{"formula": "BaLa3", "sg": "P4/mmm", "case": "(110) surface, 13.1 Å film", "xc": "DFT-PBEsol", "density of states within about 0.2 eV of the Fermi level [states/eV per atom]": 1.699}
{"formula": "Mn4Co3Ni (110)", "sg": "#123", "case": "6.0 Å thick film", "xc": "DFT-HSE06", "density of states within about 0.2 eV of the Fermi level [states/eV per atom]": 0.243, "spin polarisation near the Fermi level [%]": -9.02, "largest spin moment on one atom [μB]": 4.022}
{"formula": "Fe5Ga (100)", "sg": "#65", "case": "3.9 Å thick film", "xc": "r²SCAN+SOC", "density of states within about 0.2 eV of the Fermi level [states/eV per atom]": 0.703, "largest spin moment on one atom [μB]": 2.983, "largest orbital moment on one atom, in size [μB]": 0.056}
{"formula": "Ag7Al3 (001)", "sg": "#2", "case": "14.0 Å thick film", "xc": "DFT-PBEsol", "density of states within about 0.2 eV of the Fermi level [states/eV per atom]": 0.349}
{"formula": "Ta3NbC", "sg": "#12", "xc": "DFT-r2SCAN", "density of states within about 0.2 eV of the Fermi level [states/eV per atom]": 0.611}
{"formula": "BaNi2Ga2 (100)", "sg": "#139", "case": "10.4 Å thick film", "xc": "HSEsol", "density of states within about 0.2 eV of the Fermi level [states/eV per atom]": 0.491}
{"formula": "ScInAl", "sg": "P-6m2", "case": "(11-20) surface, 13.9 Å film", "xc": "WC", "density of states within about 0.2 eV of the Fermi level [states/eV per atom]": 0.536}
{"formula": "AgInTe2 (silver indium telluride)", "sg": "#156", "xc": "DFT-PBEsol", "density of states within about 0.2 eV of the Fermi level [states/eV per atom]": 0.180, "mean Fermi velocity [10⁵ m/s]": 2.883}
{"formula": "Ti2WRh", "case": "thin (110)-oriented layer, approximately 9 Å thick, with Hf on the outermost Ti sites", "xc": "DFT-PBEsol", "density of states within about 0.2 eV of the Fermi level [states/eV per atom]": 0.972}
{"formula": "ordered In0.8Ga0.2Te0.6Se0.4 (11-20)", "sg": "#166", "case": "8.4 Å thick film", "xc": "WC", "density of states within about 0.2 eV of the Fermi level [states/eV per atom]": 0.294}
{"formula": "MgNbCo2", "sg": "#123", "xc": "DFT-r2SCAN", "density of states within about 0.2 eV of the Fermi level [states/eV per atom]": 0.515, "mean Fermi velocity [10⁵ m/s]": 3.658, "spin polarisation near the Fermi level [%]": 42.07, "largest spin moment on one atom [μB]": 0.988}
{"formula": "UCoP2", "sg": "P4/nmm", "xc": "PBEsol+SOC", "remark": "doubtful", "density of states within about 0.2 eV of the Fermi level [states/eV per atom]": 1.754, "largest spin moment on one atom [μB]": 0.646, "largest orbital moment on one atom, in size [μB]": 0.755}
{"formula": "TiVS3 (010)", "sg": "#11", "case": "9.7 Å thick film", "xc": "DFT-r2SCAN", "density of states within about 0.2 eV of the Fermi level [states/eV per atom]": 0.576}
{"formula": "Y2IrNi", "sg": "P21/m", "case": "(100) surface, 15.6 Å film", "xc": "DFT-r2SCAN", "density of states within about 0.2 eV of the Fermi level [states/eV per atom]": 0.559}
{"formula": "TiRuRhZn", "case": "thin (110)-oriented layer, approximately 8 Å thick, with Ni on the outermost Rh sites", "xc": "mBEEF", "remark": "doubtful", "density of states within about 0.2 eV of the Fermi level [states/eV per atom]": 0.597}
{"formula": "MgIr2", "sg": "P63/mmc", "case": "(10-10) surface, 13.4 Å film", "xc": "DFT-PBEsol", "density of states within about 0.2 eV of the Fermi level [states/eV per atom]": 0.846}
{"formula": "Mg2LaPd2 (100)", "sg": "#139", "case": "10.3 Å thick film", "xc": "rVV10", "remark": "doubtful", "density of states within about 0.2 eV of the Fermi level [states/eV per atom]": 0.480}
{"formula": "Rh2CoSe6", "case": "(100) film, about 9 Å thick (on the ordered crystal's own axes), with S for the outermost Se", "xc": "optB88-vdW", "remark": "doubtful: the average over energy may be far from the value at the Fermi level itself, and can even change the other way", "density of states within about 0.2 eV of the Fermi level [states/eV per atom]": 0.745}
{"formula": "ZrPtCuAl", "sg": "F-43m", "case": "(110) surface, 6.7 Å film", "xc": "DFT-r2SCAN", "density of states within about 0.2 eV of the Fermi level [states/eV per atom]": 0.648}
{"formula": "CoNiZnGe (110)", "sg": "#216", "case": "6.0 Å thick film", "xc": "r²SCAN+rVV10", "remark": "doubtful", "density of states within about 0.2 eV of the Fermi level [states/eV per atom]": 0.514, "spin polarisation near the Fermi level [%]": -17.58}
{"formula": "Pt3Ag5", "sg": "#123", "xc": "DFT-PBEsol", "density of states within about 0.2 eV of the Fermi level [states/eV per atom]": 0.741, "shear modulus (Hill average) [GPa]": 45.29, "Young's modulus (Hill average) [GPa]": 124.3, "elastic constant C11 [GPa]": 255.5, "elastic constant C12 [GPa]": 100.9, "elastic constant C13 [GPa]": 137.8}
{"formula": "LaRhSi2 (001)", "sg": "#63", "case": "4.2 Å thick film", "xc": "DFT-HSE06", "density of states within about 0.2 eV of the Fermi level [states/eV per atom]": 0.643}
{"formula": "D0a TiCu3", "xc": "r²SCAN+D3(BJ)", "density of states within about 0.2 eV of the Fermi level [states/eV per atom]": 0.605}
{"formula": "La6IrCo", "sg": "R-3", "case": "(10-10) surface, 5.9 Å film", "xc": "DFT-PBEsol", "density of states within about 0.2 eV of the Fermi level [states/eV per atom]": 1.139}